Relaxed structures from a DFT study of these cases:
- the reaction Zr(CH3COO)3* + F* + CH3COOH(g) → Zr(CH3COO)4* + HF(g) at a top Zr atom (originally bonded to 6 F) on β-ZrF4(100)
- the reaction Zr(CH3COO)4* → Zr vacancy + Zr(CH3COO)4(g) at a top Zr atom (originally bonded to 6 F) on β-ZrF4(100)
- the reaction Zr* + 4 F* → Zr vacancy + ZrF4(g) at a top Zr atom (originally bonded to 6 F) on β-ZrF4(100)
- the reaction Zr* + 4 F* + 4 CH3COOH(g) → Zr vacancy + Zr(CH3COO)4(g) + 4 HF(g) at a top Zr atom (originally bonded to 6 F) on β-ZrF4(100)
- the etch reaction ZrF4(s) + 4 CH3COOH(g) → Zr(CH3COO)4(g) + 4 HF(g) of bulk ZrF4 (C2/c)
- a top Zr atom (originally bonded to 6 F) carrying 3 CH3COO (the surface has 3 F fewer) on β-ZrF4(100)
- a top Zr atom (originally bonded to 6 F) carrying 4 CH3COO (the surface has 4 F fewer) on β-ZrF4(100)

They can include metastable forms and reference structures, such as a clean host or a free molecule. Learned potentials proposed many of the starting structures, and made any amorphous part.

A slab (C8F124H12O8Zr32), relaxed in r2SCAN+rVV10 with the first 54 atoms held:
184
Lattice="12.5928 0 0 3.1541 12.1914 0 0 0 32.5" pbc="T T F"
F 8.293 0.229 6.013
F 3.203 1.425 6
F 3.574 6.325 6.014
F 11.076 7.521 6
F 10.513 4.226 6.604
F 6.764 6.041 6.618
F 5.794 10.322 6.604
F 14.638 12.137 6.618
F 1.495 4.386 6.896
F 9.369 10.482 6.896
F 5.878 0.895 7.079
F 13.751 6.991 7.079
F 4.005 3.724 7.285
F 11.879 9.819 7.285
Zr 4.113 1.719 7.613
Zr 2.83 5.574 7.57
Zr 11.987 7.815 7.613
Zr 10.704 11.67 7.57
F 10.845 2.102 8.087
F 6.126 8.197 8.088
F 8.74 5.354 8.188
F 4.021 11.45 8.188
F 11.486 5.972 8.32
F 6.767 12.068 8.32
F 4.787 5.819 8.4
F 12.66 11.915 8.4
Zr 11.532 0.152 8.48
Zr 10.416 4.125 8.471
Zr 6.812 6.248 8.48
Zr 5.697 10.221 8.471
F 7.436 0.999 9.049
F 2.662 2.151 9
F 2.717 7.094 9.049
F 10.536 8.247 9.001
F 0.376 1.393 9.327
F 5.309 2.244 9.284
F 8.855 3.015 9.265
F 12.305 3.808 9.312
F 6.688 4.335 9.289
F 8.249 7.488 9.327
F 13.182 8.34 9.285
F 4.135 9.111 9.265
F 7.586 9.904 9.312
F 14.561 10.431 9.289
F 2.225 4.56 9.396
F 10.1 10.656 9.396
F 10.72 0.757 10.428
Zr 7.088 2.545 10.386
Zr 1.327 2.974 10.4
F 10.132 5.055 10.414
F 6.001 6.853 10.428
Zr 2.369 8.641 10.386
Zr 9.201 9.069 10.4
F 5.413 11.15 10.414
F 1.842 1.197 11.449
F 6.207 0.962 11.458
F 8.638 1.642 11.489
F 3.1 3.345 11.476
F 5.61 3.474 11.538
F 8.024 4.058 11.462
F 14.102 7.062 11.472
F 9.71 7.29 11.451
F 3.931 7.738 11.476
F 10.976 9.422 11.483
F 3.311 10.147 11.459
F 8.668 10.742 11.531
F 12.285 2.461 11.559
F 13.405 4.646 11.559
F 7.565 8.555 11.565
F 13.501 9.585 11.557
F 12.215 0.098 12.348
Zr 9.388 5.395 12.343
Zr 4.664 11.488 12.339
Zr 10.608 1.468 12.367
F 10.296 3.489 12.367
F 7.502 6.201 12.374
Zr 5.886 7.561 12.378
F 5.577 9.585 12.386
F 5.106 5.678 12.766
F 11.393 5.686 12.793
F 6.673 11.776 12.78
F 12.974 11.783 12.763
Zr 4.286 3.806 13.148
F 2.71 5.211 13.123
F 12.489 7.884 13.143
F 10.572 11.263 13.079
F 4.605 1.779 13.183
Zr 13.408 5.992 13.193
Zr 12.175 9.909 13.151
Zr 8.685 12.069 13.159
F 1.496 0.633 13.966
F 6.906 1.208 14.018
F 9.296 1.807 13.975
F 2.617 2.844 13.999
F 6.225 3.624 14.017
F 8.643 4.333 14.007
F 9.387 6.754 13.979
F 4.537 7.893 13.954
F 8.397 10.134 14.032
F 3.895 10.425 14.005
F 11.82 1.871 14.06
F 13.102 4.095 14.071
F 2.152 7.359 14.078
F 7.087 7.973 14.096
F 10.572 8.929 14.073
F 14.074 9.756 14.119
F 4.867 0.16 15.115
Zr 7.795 2.753 15.106
F 4.151 4.549 15.093
F 12.003 10.768 15.079
Zr 0.97 2.286 15.159
F 12.714 6.345 15.157
Zr 8.863 8.394 15.168
Zr 3.117 8.875 15.165
F 5.005 9.201 16.033
F 9.579 3.153 16.14
F 8.284 0.973 16.25
F 2.66 1.445 16.159
F 6.046 2.202 16.215
F 3.545 7.075 16.238
F 9.821 10.011 16.233
F 0.217 0.655 16.263
F 12.161 3.16 16.343
F 1.908 3.868 16.286
F 8.107 6.811 16.273
F 10.536 7.552 16.277
F 13.964 8.444 16.333
F 7.401 4.266 16.38
F 7.534 9.207 16.502
F 2.992 10.433 16.545
Zr 4.507 1.092 17.022
Zr 3.388 5.115 17.018
Zr 11.297 11.246 16.985
F 5.37 5.513 17.134
Zr 12.425 7.276 17.089
F 6.673 11.433 17.087
F 13.376 11.432 17.075
F 4.063 3.126 17.413
F 11.627 5.403 17.384
F 14.157 6.108 17.4
F 9.399 12.131 17.417
F 11.892 9.324 17.49
F 10.844 1.518 17.672
Zr 10.67 3.579 17.841
F 9.275 5.104 17.905
Zr 5.931 9.624 17.857
Zr 7.304 5.767 17.998
F 6.251 7.604 17.996
Zr 15.148 12 18.084
O 0.725 1.583 18.548
O 4.156 8.793 18.739
O 4.755 11.276 18.714
F 4.306 0.995 18.916
F 3.445 5.207 18.921
O 14.875 10.008 18.949
O 11.535 11.735 18.944
F 6.726 4.284 19.049
F 12.416 7.316 18.984
C 13.263 2.636 19.233
O 12.295 3.46 19.152
C 3.004 9.02 19.242
F 9.576 3.005 19.307
F 7.154 9.776 19.305
F 8.038 6.674 19.51
O 10.444 0.068 19.624
C 9.215 0.038 19.798
H 2.713 2.543 19.858
H 2.564 7.036 19.871
C 4.548 11.592 19.964
C 1.759 2.937 20.205
O 3.41 12.005 20.238
C 2.512 8.051 20.265
H 1.825 4.002 20.409
H 14.095 8.291 20.578
H 6.53 11.939 20.618
H 8.05 1.489 20.759
C 8.617 0.599 21.041
C 5.614 11.479 20.988
H 1.494 2.418 21.133
H 3.197 8.09 21.116
H 5.846 10.43 21.175
H 11.073 12.071 21.468
H 9.392 0.872 21.75
H 5.272 11.95 21.906

A slab (C8F124H12O8Zr32), relaxed in r2SCAN+rVV10 with the first 54 atoms held:
184
Lattice="12.5928 0 0 3.1541 12.1914 0 0 0 32.5" pbc="T T F"
F 8.293 0.229 6.013
F 3.203 1.425 6
F 3.574 6.325 6.014
F 11.076 7.521 6
F 10.513 4.226 6.604
F 6.764 6.041 6.618
F 5.794 10.322 6.604
F 14.638 12.137 6.618
F 1.495 4.386 6.896
F 9.369 10.482 6.896
F 5.878 0.895 7.079
F 13.751 6.991 7.079
F 4.005 3.724 7.285
F 11.879 9.819 7.285
Zr 4.113 1.719 7.613
Zr 2.83 5.574 7.57
Zr 11.987 7.815 7.613
Zr 10.704 11.67 7.57
F 10.845 2.102 8.087
F 6.126 8.197 8.088
F 8.74 5.354 8.188
F 4.021 11.45 8.188
F 11.486 5.972 8.32
F 6.767 12.068 8.32
F 4.787 5.819 8.4
F 12.66 11.915 8.4
Zr 11.532 0.152 8.48
Zr 10.416 4.125 8.471
Zr 6.812 6.248 8.48
Zr 5.697 10.221 8.471
F 7.436 0.999 9.049
F 2.662 2.151 9
F 2.717 7.094 9.049
F 10.536 8.247 9.001
F 0.376 1.393 9.327
F 5.309 2.244 9.284
F 8.855 3.015 9.265
F 12.305 3.808 9.312
F 6.688 4.335 9.289
F 8.249 7.488 9.327
F 13.182 8.34 9.285
F 4.135 9.111 9.265
F 7.586 9.904 9.312
F 14.561 10.431 9.289
F 2.225 4.56 9.396
F 10.1 10.656 9.396
F 10.72 0.757 10.428
Zr 7.088 2.545 10.386
Zr 1.327 2.974 10.4
F 10.132 5.055 10.414
F 6.001 6.853 10.428
Zr 2.369 8.641 10.386
Zr 9.201 9.069 10.4
F 5.413 11.15 10.414
F 6.184 0.976 11.457
F 1.85 1.198 11.464
F 8.636 1.621 11.494
F 3.112 3.356 11.456
F 5.608 3.482 11.537
F 8.036 4.029 11.466
F 14.081 7.062 11.456
F 9.721 7.298 11.46
F 3.92 7.732 11.501
F 10.985 9.436 11.472
F 3.32 10.139 11.453
F 8.666 10.754 11.517
F 12.298 2.452 11.57
F 13.414 4.646 11.555
F 7.568 8.553 11.562
F 13.51 9.582 11.574
F 12.218 0.086 12.325
Zr 9.394 5.392 12.339
F 7.509 6.178 12.313
Zr 4.665 11.482 12.337
Zr 10.605 1.462 12.366
F 10.314 3.482 12.353
Zr 5.891 7.556 12.375
F 5.587 9.581 12.374
F 5.107 5.688 12.798
F 11.401 5.693 12.791
F 6.663 11.785 12.805
F 12.982 11.784 12.802
Zr 4.282 3.806 13.141
F 2.714 5.226 13.131
F 10.579 11.286 13.073
F 4.588 1.78 13.225
Zr 13.417 6.008 13.182
F 12.477 7.887 13.167
Zr 12.164 9.909 13.16
Zr 8.684 12.067 13.162
F 2.558 2.847 13.906
F 1.461 0.598 14.005
F 6.905 1.248 13.969
F 9.311 1.82 13.992
F 6.213 3.638 14
F 13.084 4.104 14.039
F 8.666 4.305 13.984
F 9.375 6.716 13.997
F 2.181 7.415 14.017
F 4.597 7.928 14.019
F 7.117 7.881 14.049
F 10.519 8.936 14.012
F 8.391 10.132 13.976
F 3.908 10.395 13.994
F 11.827 1.81 14.065
F 14.041 9.768 14.153
Zr 0.977 2.31 15.113
Zr 7.775 2.757 15.09
F 4.107 4.471 15.107
F 11.917 10.696 15.115
F 4.971 0.131 15.156
F 12.809 6.345 15.165
Zr 8.85 8.392 15.151
Zr 3.123 8.877 15.177
F 2.769 1.472 16.043
F 8.221 0.903 16.195
F 9.463 3.112 16.244
F 12.049 3.191 16.179
F 7.385 4.405 16.21
F 3.5 7.002 16.196
F 10.62 7.589 16.172
F 7.303 9.244 16.156
F 6.07 2.24 16.255
F 1.853 3.836 16.294
F 4.827 9.223 16.296
F 9.723 9.984 16.284
F 8.218 6.9 16.43
F 13.999 8.458 16.387
F 2.868 10.611 16.373
F 0.399 0.851 16.517
Zr 4.518 1.108 17.049
Zr 3.342 5.087 17.038
Zr 11.224 11.224 17.013
Zr 12.43 7.287 17.089
F 13.288 11.412 17.063
F 5.323 5.456 17.171
F 6.707 11.452 17.172
F 11.567 5.425 17.324
F 4.028 3.126 17.437
F 14.123 6.091 17.434
F 11.858 9.321 17.533
F 9.394 12.148 17.514
F 10.8 1.496 17.62
Zr 10.732 3.569 17.81
F 6.232 7.533 17.949
Zr 6.161 9.574 17.945
F 9.246 5.005 17.998
Zr 7.268 5.678 17.985
Zr 15.084 11.934 18.001
F 7.944 9.352 18.606
O 4.533 11.361 18.637
O 12.596 3.459 18.8
F 6.778 4.014 18.803
F 4.217 1.05 18.93
F 3.386 5.181 18.942
O 4.266 8.783 18.913
O 14.951 9.98 18.909
F 12.36 7.285 18.984
O 11.57 11.764 18.974
O 12.831 1.296 19.264
C 3.085 8.999 19.288
C 13.14 2.504 19.431
F 10.031 3.051 19.517
O 13.678 12.105 19.649
F 7.758 6.403 19.675
H 2.433 7.049 19.822
C 5.028 11.183 19.813
C 12.441 12.116 19.847
O 6.119 10.57 19.881
H 2.53 2.289 20.172
C 2.485 8.042 20.271
C 1.621 2.846 20.414
H 1.829 3.911 20.404
H 14.086 8.356 20.581
H 8.466 1.448 21.006
H 3.299 11.784 20.98
H 3.161 7.956 21.123
C 4.356 11.562 21.089
C 8.759 0.404 21.153
H 1.293 2.541 21.41
H 11.026 12.033 21.434
H 1.705 0.251 21.491
H 4.519 10.748 21.794
H 9.526 0.364 21.921

A slab (C8F124H12O8Zr32), relaxed in r2SCAN+rVV10 with the first 54 atoms held:
184
Lattice="12.5928 0 0 3.1541 12.1914 0 0 0 32.5" pbc="T T F"
F 8.293 0.229 6.013
F 3.203 1.425 6
F 3.574 6.325 6.014
F 11.076 7.521 6
F 10.513 4.226 6.604
F 6.764 6.041 6.618
F 5.794 10.322 6.604
F 14.638 12.137 6.618
F 1.495 4.386 6.896
F 9.369 10.482 6.896
F 5.878 0.895 7.079
F 13.751 6.991 7.079
F 4.005 3.724 7.285
F 11.879 9.819 7.285
Zr 4.113 1.719 7.613
Zr 2.83 5.574 7.57
Zr 11.987 7.815 7.613
Zr 10.704 11.67 7.57
F 10.845 2.102 8.087
F 6.126 8.197 8.088
F 8.74 5.354 8.188
F 4.021 11.45 8.188
F 11.486 5.972 8.32
F 6.767 12.068 8.32
F 4.787 5.819 8.4
F 12.66 11.915 8.4
Zr 11.532 0.152 8.48
Zr 10.416 4.125 8.471
Zr 6.812 6.248 8.48
Zr 5.697 10.221 8.471
F 7.436 0.999 9.049
F 2.662 2.151 9
F 2.717 7.094 9.049
F 10.536 8.247 9.001
F 0.376 1.393 9.327
F 5.309 2.244 9.284
F 8.855 3.015 9.265
F 12.305 3.808 9.312
F 6.688 4.335 9.289
F 8.249 7.488 9.327
F 13.182 8.34 9.285
F 4.135 9.111 9.265
F 7.586 9.904 9.312
F 14.561 10.431 9.289
F 2.225 4.56 9.396
F 10.1 10.656 9.396
F 10.72 0.757 10.428
Zr 7.088 2.545 10.386
Zr 1.327 2.974 10.4
F 10.132 5.055 10.414
F 6.001 6.853 10.428
Zr 2.369 8.641 10.386
Zr 9.201 9.069 10.4
F 5.413 11.15 10.414
F 6.214 0.954 11.437
F 9.717 7.295 11.436
F 1.829 1.194 11.461
F 8.642 1.643 11.499
F 3.098 3.33 11.489
F 8.028 4.055 11.457
F 13.402 4.647 11.548
F 14.1 7.074 11.495
F 3.925 7.733 11.476
F 10.986 9.44 11.466
F 13.496 9.587 11.549
F 3.309 10.144 11.463
F 8.682 10.742 11.537
F 12.279 2.464 11.561
F 5.625 3.481 11.556
F 7.559 8.559 11.557
Zr 9.384 5.395 12.335
Zr 4.665 11.482 12.348
F 12.219 0.096 12.355
Zr 10.612 1.467 12.374
F 10.294 3.49 12.388
F 7.496 6.203 12.357
Zr 5.874 7.563 12.371
F 5.569 9.585 12.381
F 5.109 5.685 12.774
F 11.399 5.681 12.767
F 6.673 11.784 12.773
F 12.982 11.781 12.789
F 4.61 1.783 13.142
F 2.709 5.196 13.091
Zr 12.171 9.9 13.142
F 10.58 11.284 13.108
Zr 8.693 12.088 13.147
Zr 4.296 3.815 13.162
Zr 13.404 5.978 13.197
F 12.494 7.883 13.18
F 9.387 6.755 13.927
F 1.506 0.628 13.994
F 6.915 1.259 13.989
F 9.32 1.812 13.995
F 8.61 4.333 14.007
F 4.507 7.901 13.969
F 10.508 8.94 13.975
F 8.351 10.169 14.027
F 3.907 10.424 14.024
F 11.838 1.852 14.074
F 2.677 2.829 14.063
F 6.19 3.63 14.094
F 13.143 4.058 14.053
F 7.057 8.002 14.054
F 14.102 9.725 14.082
F 2.139 7.287 14.158
F 4.882 0.211 15.102
Zr 7.832 2.755 15.136
F 4.128 4.64 15.092
F 12.633 6.277 15.134
Zr 8.838 8.401 15.114
F 12.019 10.657 15.096
Zr 0.99 2.28 15.166
Zr 3.086 8.868 15.189
F 8.03 6.743 16.069
F 4.973 9.216 16.088
F 8.279 0.882 16.192
F 2.649 1.414 16.222
F 9.563 3.201 16.174
F 10.482 7.579 16.174
F 9.777 10.033 16.164
F 6.123 2.172 16.276
F 12.156 3.179 16.316
F 1.93 3.822 16.315
F 3.531 7.125 16.344
F 13.869 8.418 16.316
F 0.228 0.698 16.364
F 7.365 4.277 16.444
F 7.525 9.148 16.503
F 2.935 10.441 16.532
Zr 4.53 1.091 17.016
Zr 3.392 5.127 17.034
Zr 11.262 11.183 16.985
Zr 12.331 7.2 17.068
F 13.324 11.258 17.137
F 6.741 11.41 17.064
F 5.371 5.528 17.24
F 11.304 5.41 17.308
F 14.082 6.052 17.305
F 4.119 3.132 17.37
F 9.387 12.101 17.441
F 10.567 1.389 17.485
F 11.768 9.247 17.531
Zr 10.807 3.414 17.935
Zr 7.448 5.832 17.928
Zr 5.969 9.643 17.872
F 6.327 7.629 18.111
Zr 15.05 11.999 18.09
F 9.081 4.522 18.268
O 12.652 1.907 18.606
F 8.779 7.043 18.6
O 4.744 11.416 18.625
O 4.231 8.884 18.834
F 4.293 1.012 18.911
F 3.313 5.128 18.934
F 12.408 7.211 18.956
O 14.893 10.007 18.967
O 11.467 11.718 18.956
O 12.6 4.017 19.079
C 13.142 2.895 19.261
C 3.044 9.043 19.277
F 7.165 9.88 19.332
F 6.735 5.115 19.54
O 10.388 0.008 19.627
H 2.481 2.135 19.744
F 10.268 2.812 19.675
H 2.305 7.096 19.661
C 12.315 12.144 19.822
C 4.531 11.686 19.884
C 1.688 2.733 20.196
C 2.527 8.009 20.218
O 3.385 12.071 20.172
H 2.076 3.703 20.489
H 6.527 11.944 20.575
H 14.212 8.347 20.707
H 3.306 7.75 20.935
C 5.577 11.547 20.928
H 8.35 1.49 20.975
C 8.608 0.437 21.118
H 1.318 2.196 21.073
H 5.736 10.489 21.144
H 10.859 12.083 21.379
H 5.238 12.05 21.829
H 9.362 0.379 21.898

A slab (C8F124H12O8Zr32), relaxed in r2SCAN+rVV10 with the first 54 atoms held:
184
Lattice="12.5928 0 0 3.1541 12.1914 0 0 0 32.5" pbc="T T F"
F 8.293 0.229 6.013
F 3.203 1.425 6
F 3.574 6.325 6.014
F 11.076 7.521 6
F 10.513 4.226 6.604
F 6.764 6.041 6.618
F 5.794 10.322 6.604
F 14.638 12.137 6.618
F 1.495 4.386 6.896
F 9.369 10.482 6.896
F 5.878 0.895 7.079
F 13.751 6.991 7.079
F 4.005 3.724 7.285
F 11.879 9.819 7.285
Zr 4.113 1.719 7.613
Zr 2.83 5.574 7.57
Zr 11.987 7.815 7.613
Zr 10.704 11.67 7.57
F 10.845 2.102 8.087
F 6.126 8.197 8.088
F 8.74 5.354 8.188
F 4.021 11.45 8.188
F 11.486 5.972 8.32
F 6.767 12.068 8.32
F 4.787 5.819 8.4
F 12.66 11.915 8.4
Zr 11.532 0.152 8.48
Zr 10.416 4.125 8.471
Zr 6.812 6.248 8.48
Zr 5.697 10.221 8.471
F 7.436 0.999 9.049
F 2.662 2.151 9
F 2.717 7.094 9.049
F 10.536 8.247 9.001
F 0.376 1.393 9.327
F 5.309 2.244 9.284
F 8.855 3.015 9.265
F 12.305 3.808 9.312
F 6.688 4.335 9.289
F 8.249 7.488 9.327
F 13.182 8.34 9.285
F 4.135 9.111 9.265
F 7.586 9.904 9.312
F 14.561 10.431 9.289
F 2.225 4.56 9.396
F 10.1 10.656 9.396
F 10.72 0.757 10.428
Zr 7.088 2.545 10.386
Zr 1.327 2.974 10.4
F 10.132 5.055 10.414
F 6.001 6.853 10.428
Zr 2.369 8.641 10.386
Zr 9.201 9.069 10.4
F 5.413 11.15 10.414
F 6.183 0.976 11.456
F 1.85 1.198 11.465
F 8.635 1.621 11.494
F 3.112 3.357 11.456
F 5.608 3.482 11.538
F 8.037 4.029 11.467
F 14.081 7.062 11.456
F 9.721 7.298 11.46
F 3.919 7.733 11.502
F 10.985 9.436 11.472
F 3.32 10.139 11.454
F 8.666 10.754 11.517
F 12.298 2.452 11.57
F 13.414 4.646 11.555
F 7.568 8.553 11.562
F 13.51 9.583 11.574
F 12.218 0.086 12.325
Zr 9.394 5.392 12.339
F 7.509 6.178 12.313
Zr 4.665 11.482 12.337
Zr 10.605 1.462 12.365
F 10.314 3.481 12.353
Zr 5.89 7.556 12.375
F 5.587 9.581 12.373
F 5.106 5.688 12.798
F 11.401 5.693 12.791
F 6.663 11.785 12.805
F 12.982 11.784 12.802
Zr 4.282 3.806 13.141
F 2.714 5.227 13.131
F 10.579 11.286 13.074
F 4.588 1.78 13.225
Zr 13.416 6.008 13.182
F 12.477 7.887 13.166
Zr 12.164 9.909 13.159
Zr 8.684 12.067 13.161
F 2.557 2.847 13.906
F 1.46 0.598 14.006
F 6.905 1.249 13.968
F 9.311 1.82 13.992
F 6.213 3.639 14.001
F 13.084 4.104 14.039
F 8.666 4.306 13.985
F 9.375 6.716 13.996
F 2.181 7.414 14.018
F 4.598 7.928 14.02
F 7.117 7.881 14.048
F 10.518 8.936 14.011
F 8.39 10.132 13.975
F 3.909 10.394 13.994
F 11.827 1.809 14.065
F 14.042 9.768 14.151
Zr 0.977 2.311 15.113
Zr 7.775 2.757 15.09
F 4.107 4.471 15.107
Zr 8.849 8.393 15.15
F 11.918 10.693 15.115
F 4.972 0.131 15.155
F 12.807 6.346 15.165
Zr 3.123 8.878 15.177
F 2.769 1.472 16.042
F 8.221 0.901 16.193
F 9.463 3.111 16.243
F 12.048 3.192 16.177
F 7.385 4.403 16.214
F 3.501 7.002 16.198
F 10.62 7.589 16.172
F 7.301 9.244 16.155
F 6.071 2.24 16.255
F 1.853 3.836 16.294
F 4.824 9.225 16.3
F 9.722 9.984 16.283
F 8.219 6.9 16.428
F 13.998 8.459 16.387
F 2.865 10.615 16.369
F 0.399 0.853 16.519
Zr 4.519 1.108 17.048
Zr 3.342 5.087 17.038
Zr 11.223 11.224 17.012
Zr 12.429 7.287 17.089
F 13.287 11.412 17.064
F 5.322 5.454 17.174
F 6.707 11.453 17.171
F 11.567 5.426 17.324
F 4.028 3.126 17.437
F 14.122 6.091 17.432
F 11.857 9.322 17.534
F 9.393 12.147 17.512
F 10.799 1.496 17.621
Zr 10.733 3.569 17.809
F 6.231 7.534 17.943
Zr 6.163 9.576 17.946
F 9.246 5.003 17.996
Zr 7.27 5.683 17.985
Zr 15.083 11.933 18.001
F 7.946 9.351 18.605
O 4.533 11.362 18.637
O 12.599 3.458 18.797
F 6.779 4.025 18.814
F 4.22 1.051 18.93
F 3.382 5.181 18.943
O 4.273 8.784 18.922
O 14.955 9.977 18.903
F 12.361 7.285 18.984
O 11.568 11.768 18.974
O 12.826 1.295 19.266
C 3.089 8.998 19.289
C 13.14 2.503 19.43
F 10.035 3.053 19.519
O 13.677 12.1 19.649
F 7.772 6.419 19.666
H 2.406 7.056 19.81
C 5.03 11.187 19.813
C 12.441 12.119 19.845
O 6.124 10.577 19.879
H 2.528 2.281 20.172
C 2.484 8.042 20.27
C 1.623 2.843 20.412
H 1.836 3.907 20.398
H 14.096 8.371 20.595
H 8.493 1.471 20.996
H 3.304 11.79 20.982
C 8.761 0.421 21.147
H 3.169 7.932 21.113
C 4.359 11.563 21.09
H 1.293 2.544 21.409
H 11.014 12.069 21.426
H 1.713 0.248 21.496
H 4.52 10.745 21.792
H 9.523 0.366 21.919
